Computed values

Formula	Space group	Functional	Result
cinnabar-type HgO	-	r²SCAN	effective hole mass m_h* along the direction of largest mass 2.73 mₑ; minimum same-k energy spacing between the topmost valence band and the next near the valence band maximum 0.70 eV; minimum interband spacing to the next-higher band over near-edge electron states 1.65 eV
tetragonal LiGa3Sb2Se2	No. 115	r²SCAN	effective hole mass m_h* along the direction of largest mass 1.29 mₑ; energy separation to the next band at the valence band maximum 0.00 eV; minimum interband spacing to the next-higher band over near-edge electron states 1.29 eV; smallest separation ΔE_min to the next band for near-edge hole states 0.00 eV; heaviest directional mass among electrons and holes 1.29 mₑ